Simulation summary

| compound | space group | theory | result |
|---|---|---|---|
| TaMnTe2 | P3m1 | r²SCAN+rVV10 | volume 25.7 Å^3/atom |
| TiPb2Si2O8 | P4bm | r2SCAN meta-GGA | total magnetic moment per atom 0.00 μ_B/atom |